{"compound": "HfVTe₄", "space_group": "No. 10", "method": "vdW-DF-cx", "density of electronic states g(E) within roughly 0.2 eV on either side of the Fermi level [states/eV per atom]": 0.527, "degree of spin polarisation around E_F [%]": 61.42, "maximum local spin moment [μB]": 1.605}
{"compound": "iridarsenite (IrAs2)", "space_group": "P21/c", "system": "(001) surface, 11.4 Å film", "method": "DFT-PBEsol", "specific surface energy [J/m^2]": 1.4}
{"compound": "HfO2", "space_group": "Pca21", "system": "neutral Hf vacancy, 24-atom cell", "method": "DFT (r2SCAN)", "total spin magnetic moment of the cell [μB]": 4, "maximum local spin moment [μB]": 0.766}
{"compound": "Sc2Al", "space_group": "P63/mmc", "system": "(10-10) surface, 16.8 Å film", "method": "DFT (r2SCAN)", "avg. NN distance r_NN [angstrom]": 2.887, "slab thickness d between the centres of the outermost atoms [angstrom]": 15.66, "smallest interatomic separation [angstrom]": 2.723}
{"compound": "CSi₃(112̄0) slab", "space_group": "No. 156", "system": "d_slab = 8.4 Å", "method": "MEAM (force field)", "specific surface energy [J/m^2]": 1.9}
{"compound": "Mg₃ZnO₄(110) slab", "space_group": "No. 123", "system": "d_slab = 10.6 Å", "method": "r2SCANh", "computed band gap [eV]": 3.9}
{"compound": "WMoO₄", "space_group": "No. 8", "method": "PBE+D3(BJ)", "bulk modulus [GPa]": 106}
{"compound": "W₃MoSe₆Te₂", "space_group": "No. 156", "system": "Sb substituting for Te (Sb_Te) (site 2 of 2), 1 out of 8", "method": "PBE+D3(BJ)", "unit-cell edge length a [angstrom]": 3.331, "c-axis lattice parameter [angstrom]": 25.98, "average distance from the impurity site to the 3 nearest atoms [angstrom]": 2.771, "change in average atomic volume [%]": -0.427}